Calculated properties

We ran r2SCAN+rVV10 on an O atom (in C6H14O3V; bonded to V) of the adsorbed product of the step N-H* + VO(OiPr)3 → N-VO(OiPr)2* + iPrOH on β-Si3N4 (0001) facet functionalized with NH2 at 6.0/nm² and NH at 6.0/nm² (coverage 0.67 per nm²) (remark: the product may have lower forms) and found that its bond length d(O-V) is 1.58 angstrom and its Δz above the uppermost heavy atom of the adsorbate-free surface is 2.6 angstrom.